TiAl$_{2}$SrO$_{6}$ [No. 155]; PBE; a: 5.242 Å; lattice constant c: 13.12 Å; ρ: 4.555 g/cm³; average nearest-neighbor distance: 1.918 Å
Ta$_{2}$LuLaO$_{8}$ [No. 5], -1.2% isotropic strain within the (100) plane; HSE06@PBE; theoretical VBM–CBM gap: 5.87 eV